Simulation summary

According to optB88-vdW on rev-vdW-DF2 geometries, an ordered monolayer of the carboxylic acid C5H10O2 (R-COOH → RCOO* + ½ H2, R = butyl) on pristine Cu(111) (5.21 molecules per square nanometre, with 2 in the computational cell) (remark: not checked against measurements; noisy by about 0.05 eV) has a substrate work function before coating of 5.08 eV.